Computed values

Task: estimate the WC result for La3Te2S (I4/mmm) (remark: doubtful: the cell and its end members may not have kept one structure).
Answer: mixing energy relative to LaTe and LaS in the Fm-3m structure 65.00 meV/atom